Within r²SCAN, antifluorite potassium oxide (Fm-3m, cubic) is found to have a calculated max. energy gap near E$_{F}$ of 2.252 eV and a calculated occupied-unoccupied gap of 2.252 eV.

A (11-20) slab of PbAl$_{2}$HfO$_{6}$ (P-3m1, trigonal) (7.0 Å thick film) was studied in GGA-PBE, where its average nearest-neighbor distance equals 1.909 Å, its z$_{max}$ − z$_{min}$ of the slab's atomic positions equals 5.527 Å and its closest atom–atom distance equals 1.712 Å.

Within r²SCAN, Al$_{2}$Ga$_{2}$MgZnO$_{8}$ (Imm2, orthorhombic) is found to have a ΔE$_{f}$ of -2.63 eV per atom.

Within PET-OMAD-S (machine-learned potential), NaCl-type sodium hydride is found to have a shear modulus (VRH average) of 18.23 GPa, a Hill-averaged Young's modulus of 42.99 GPa, a stiffness matrix element C11 of 45.46 GPa, a stiffness matrix element C12 of 10.75 GPa, a stiffness matrix element C44 of 18.84 GPa and an isotropic Poisson ratio (VRH) of 0.179.

Within GGA-PBE, a (111) slab of fcc nickel (8.1 Å thick film) is found to have a magnetic moment of 0.67 μB per atom.

The (100) surface of GaAl2As3 (I-4m2) (8.1 Å film) was studied in GGA-PBE, where its IP equals 5.24 eV.

Within PBE+D3, Al4TeSe2S (P3m1) is found to have a calculated max. energy gap near E$_{F}$ of 0.613 eV and a calculated occupied-unoccupied gap of 0.613 eV.

Within GGA-PBEsol, InGa$_{2}$AlSb$_{4}$ (Ima2, orthorhombic) (remark: doubtful: it includes the strain energy of another functional's geometry) is found to have a ΔE$_{mix}$ vs. Amm2 Ga$_{3}$AlSb$_{4}$ and Amm2 In$_{3}$AlSb$_{4}$ of 6.685 meV atom⁻¹.

PtAu (P4/mmm) was studied in GGA-PBE (remark: doubtful), where its mean density of states in a window of roughly ±0.4 eV centred on E$_{F}$ equals 0.794 states/eV per atom.

A neutral molybdenum-site vacancy (site 1 of 2) in WMo$_{3}$N$_{4}$ (P-6m2, hexagonal) (32-atom simulation cell, with respect to the elemental phases) was studied in vdW-DF (remark: doubtful: it includes the strain energy of another functional's geometry), where its energy of formation equals 0.03 eV.

Within GGA-PBEsol, a (10-10) slab of Ti$_{2}$CO (R-3m, rhombohedral) (5.2 Å thick film) is found to have an average nearest-neighbor distance of 1.953 Å, a z$_{max}$ − z$_{min}$ of the slab's atomic positions of 4.258 Å and a closest atom–atom distance of 1.912 Å.

Neutral fluorine in an interstitial position in lonsdaleite (carbon) (P6$_{3}$/mmc, hexagonal) (72-site supercell) was studied in AM05 (remark: doubtful: the moment doesn't fit the electron count, so bands are partly filled on this k-mesh), where its net spin magnetisation per cell equals 0.631 Bohr magnetons and its largest single-site spin moment (m$_{max}$) equals 0.091 Bohr magnetons.